formula & symmetry & case & functional & remark & result \\
\hline
Si2 Ti2 V1 & P4/mbm & +0.5% [110] uniaxial strain & LDA (VWN) & - & average DOS within approximately ±0.2 eV of the Fermi level 0.566 states/eV per atom \\
Al3 Ba2 In1 O8 & P3 & - & GGA-PBEsol & doubtful: the cell and its end members may not have kept one structure & BaAl$_2$O$_4$–BaIn$_2$O$_4$ mixing energy (P6322 endmembers as reference) 9.176 meV per atom \\
Zr3C2Si & P63/mmc & - & HSE03 & - & average DOS within approximately ±0.4 eV of the Fermi level 0.253 states/eV per atom \\
F6 Fe1 Ni1 & R$\bar{3}$ & - & r2SCAN meta-GGA & doubtful: two programs disagree under PBEsol & lattice parameter a 4.916 angstrom \\